Computed values

DFT (r2SCAN) gives ScTi2W [P4/mmm] a volume-normalised absorption cross-section of a small spherical particle in water over 400–700 nm of 13 μm²/μm³ and a volume-normalised absorption cross-section of a small spherical particle in water over 700–1350 nm of 5.6 μm²/μm³.